DFT results

scheelite hafnium germanate, substitutional Sb on the Ge site, 1-in-4 replacement; SevenNet-l3i5 (machine-learned potential); energy of substitution 2.09 eV
CaCdF4 [R-3m], (11-20) surface, 5.7 Å film; DFT (PBEsol); specific surface energy 0.64 J m⁻²
Ge₅N₈Si [Pm, monoclinic], substitutional C on the N site (site 1 of 8), 1-in-16 replacement; DFT (r2SCAN); energy of substitution 2.85 eV
hafnium chloronitride, substitutional Zr on the Hf site in a sheet, 1-in-8 replacement; hybrid DFT (HSE06); calculated maximum bandgap in the neighbourhood of the Fermi energy 3.349 eV; calculated electronic gap between occupied and empty levels 3.349 eV
O₄TiW [I4̄m2, tetragonal]; DFT (PBEsol); elastic modulus C33 251.4 GPa; elastic modulus C44 60.37 GPa
AgAu₃I₄In₄N₄ [C2, monoclinic]; PBE+D3(BJ) (remark: doubtful: the gap is so narrow that the bands may be crossed or inverted); calculated bandgap energy 0.13 eV
GeO₄Pb [Pmn2₁, orthorhombic], neutral vacant Pb site, 24-atom supercell; DFT-LDA; mean outward relaxation of the nearest neighbours around the defect 0.006 angstrom; maximum atomic displacement in the host lattice 0.437 angstrom
BPTa₂ [R3̄m, rhombohedral], (112̄0) facet, film thickness 5.0 Å; revPBE; electronic DOS in a window of about ±0.2 eV centered on the Fermi energy 0.582 states/eV per atom
NbSiC2 [P63mc]; DFT-LDA; electronic DOS in a window of about ±0.4 eV centered on the Fermi energy 0.387 states/eV per atom
ferroelectric LiNbO3 [R3c]; HSE06@PBE; calculated bandgap energy 5.45 eV; vs experiment: band gap = 4.0 eV (trigonal)
rock-salt CdS [Fm-3m], Mn substituting for Cd, 1 in 16; DFT-LDA; lattice parameter along the a axis 5.321 angstrom; average bond length at the dopant site (6 nearest neighbors) 2.550 angstrom; ΔV/V (per-atom volumes) -1.045 %
Sb₄SeTe₅ [C2/m, monoclinic], neutral vacant Te site (site 1 of 3), 30-atom simulation cell, with respect to the elemental phases; PBE+D3(BJ); formation enthalpy 1.72 eV